Computed values

formula, symmetry, case, theory, remark, result
Si, Fd-3m, "ordered alloy with Mg on 1 of 16 Si sites, neutral Si15Mg cell of symmetry F-43m, in tension along [111], other stresses relaxed", r2SCAN meta-GGA, -, spacing of the Si-Si neighbours stretched most by the load at 0% strain in tension 2.383 Å; spacing of the Si-Si neighbours stretched most by the load at 1% strain in tension 2.397 Å; spacing of the Si-Si neighbours stretched most by the load at 2.5% strain in tension 2.420 Å; spacing of the Si-Si neighbours stretched most by the load at 5% strain in tension 2.461 Å; spacing of the Si-Si neighbours stretched most by the load at 7.5% strain in tension 2.513 Å; spacing of the Si-Si neighbours stretched most by the load at 10% strain in tension 2.576 Å
Mo1 Si2, "I4/mmm, #139", "C11b structure, in tension along [100], other stresses relaxed", r2SCAN meta-GGA, past the first instability in r2SCAN, spacing of the Si-Si neighbours stretched most by the load at 15% strain in tension 2.752 Å; spacing of the Si-Si neighbours stretched most by the load at 16.4% strain in tension 2.765 Å; spacing of the Si-Si neighbours stretched most by the load at 17.5% strain in tension 2.774 Å; spacing of the Si-Si neighbours stretched most by the load at 18.1% strain in tension 2.779 Å; spacing of the Si-Si neighbours stretched most by the load at 18.8% strain in tension 2.782 Å; spacing of the Si-Si neighbours stretched most by the load at 20% strain in tension 2.789 Å